Computed values

TiIr3Al2 (P4/mmm, tetragonal) was studied in r2SCAN, where its resistivity–mean free path product along the worst axis equals 14.7 ×10⁻¹⁶ Ω m².

Nb4VS8 (P63/mmc, hexagonal) was studied in r2SCAN, where its resistivity–mean free path product along the worst axis equals 103 ×10⁻¹⁶ Ω m² and its transport spin polarisation equals -7 %.

Within r2SCAN, YPd2Zn2 (I4/mmm, tetragonal) is found to have a resistivity–mean free path product along the worst axis of 14.0 ×10⁻¹⁶ Ω m².

Within r2SCAN, Ti6CSb2 (I4/mmm, tetragonal) is found to have a resistivity–mean free path product along the worst axis of 31.1 ×10⁻¹⁶ Ω m².

Within r2SCAN, YCuAg (P21/c, monoclinic) is found to have a resistivity–mean free path product along the worst axis of 21.3 ×10⁻¹⁶ Ω m².

Within r2SCAN+U+rVV10, Cu3BrCl3 (P63/m, hexagonal) is found to have a resistivity–mean free path product along the worst axis of 69.3 ×10⁻¹⁶ Ω m² and a transport spin polarisation of -20 %.

Within r2SCAN, Ti11Rh4Pd9 (Cmmm, orthorhombic) is found to have a resistivity–mean free path product along the worst axis of 32.2 ×10⁻¹⁶ Ω m².

Mg2Pd2Al (Immm, orthorhombic) was studied in r2SCAN, where its resistivity–mean free path product along the worst axis equals 18.7 ×10⁻¹⁶ Ω m².

Within r2SCAN, Sc2TaCo3 (Cmmm, orthorhombic) is found to have a resistivity–mean free path product along the worst axis of 29.3 ×10⁻¹⁶ Ω m² and a transport spin polarisation of 60 %.

Within r2SCAN+rVV10, Ba6Pt2P (C2/m, monoclinic) is found to have a resistivity–mean free path product along the worst axis of 86.5 ×10⁻¹⁶ Ω m².

SrAu2P (I-4m2, tetragonal) was studied in r2SCAN, where its resistivity–mean free path product along the worst axis equals 24.6 ×10⁻¹⁶ Ω m².

Within r2SCAN, SrFeNiP2 (I-4m2, tetragonal) is found to have a resistivity–mean free path product along the worst axis of 62.1 ×10⁻¹⁶ Ω m².

Within r2SCAN, Ir2InB2 (I4/mmm, tetragonal) is found to have a resistivity–mean free path product along the worst axis of 26.5 ×10⁻¹⁶ Ω m².

Within r2SCAN, ScZn2In (Cmcm, orthorhombic) is found to have a resistivity–mean free path product along the worst axis of 14.8 ×10⁻¹⁶ Ω m².

Within r2SCAN, PrPdGa (Pnma) is found to have a resistivity–mean free path product along the worst axis of 25.6 ×10⁻¹⁶ Ω m².

Within r2SCAN, VMo5Si2 (P-4m2) is found to have a resistivity–mean free path product along the worst axis of 11.2 ×10⁻¹⁶ Ω m².

Within r2SCAN, TiMn6Al5 (Immm, orthorhombic) is found to have a resistivity–mean free path product along the worst axis of 23.3 ×10⁻¹⁶ Ω m² and a transport spin polarisation of 78 %.

La3Ir4Ga2 (C2/m, monoclinic) was studied in r2SCAN, where its resistivity–mean free path product along the worst axis equals 36.4 ×10⁻¹⁶ Ω m².

Within r2SCAN, Ca3Ga2Si2 (Immm, orthorhombic) is found to have a resistivity–mean free path product along the worst axis of 184 ×10⁻¹⁶ Ω m².

La2Ir (Pnma) was studied in r2SCAN, where its resistivity–mean free path product along the worst axis equals 27.8 ×10⁻¹⁶ Ω m².

Within r2SCAN, Ti12Sn3Sb (Pmmm, orthorhombic) is found to have a resistivity–mean free path product along the worst axis of 22.9 ×10⁻¹⁶ Ω m² and a transport spin polarisation of 24 %.

Ba2AgAl2 (C2/c, monoclinic) was studied in r2SCAN, where its resistivity–mean free path product along the worst axis equals 57.7 ×10⁻¹⁶ Ω m².

SrLa6In5 (Immm, orthorhombic) was studied in r2SCAN, where its resistivity–mean free path product along the worst axis equals 35.8 ×10⁻¹⁶ Ω m² and its transport spin polarisation equals -2 %.

BaCa2Al9 (R-3m, rhombohedral) was studied in r2SCAN, where its resistivity–mean free path product along the worst axis equals 18.7 ×10⁻¹⁶ Ω m².